We ran LAK on Zn2Hg4Se3Te3 [Pm] and found that its theoretical band gap is 0.00 eV.